Simulation summary

According to DFT (PBEsol), GaCuPCl (I212121) (+2% biaxial (100) strain at constant perpendicular cell length) has a calculated energy gap of 0.73 eV.